1. IrGa2 (space group Cmcm), r2SCAN structure, axes a < c < b: hybrid DFT (HSE06) Fermi velocity averaged over the Fermi surface 10.1 ×10⁵ m/s
2. LaAl2Ge2 (space group P-3m1), r2SCAN structure: DFT-PBEsol Fermi velocity averaged over the Fermi surface 6.86 ×10⁵ m/s
3. Hf3Ni2Si3 (space group Cmcm), r2SCAN structure, axes a < b < c: LAK Fermi velocity averaged over the Fermi surface 4.25 ×10⁵ m/s
4. RbAg5Se3 (space group P4/nbm), r2SCAN structure: DFT-PBEsol (remark: its Fermi surface is small, so slight doping could change this greatly) Fermi velocity averaged over the Fermi surface 2.80 ×10⁵ m/s